Compound; Case; Functional; Remark; Vertical level above valence band of orthorhombic Hf0.5Zr0.5O2 (charge +1 to 0) [eV]; E(q = 0, geometry of q = +1) − E(q = 0, relaxed geometry) [eV]; Vertical level above valence band of orthorhombic Hf0.5Zr0.5O2 (charge 0 to +1) [eV]; E(q = +1, geometry of q = 0) − E(q = +1, relaxed geometry) [eV]; ΔQ (+1/0) [amu^½ Å]
O vacancy near the o-Hf0.5Zr0.5O2(100)/a-SiO2 interface; distance from interface 2 into o-Hf0.5Zr0.5O2: 0.4 Å, site bonded to 1 hafnium and 1 zirconium atoms; HSE; "one site in one model; a metastable level; this method missed its lab check"; 5.52; 1.00; 3.45; 1.07; 3.6